MgAl2TeSe3 in P1 | r2SCAN+rVV10 | shear modulus μ: 20 GPa | Young's modulus: 51 GPa
Zr2MnB6 in Pbam | r2SCAN meta-GGA | bulk modulus B: 209 GPa
CuPt3CrS5 in Imm2 | r2SCAN+rVV10 | formation energy: -0.48 eV/atom
NiCr2S4 in C2/m | r2SCAN meta-GGA | mean atomic volume: 16.1 Å³ per atom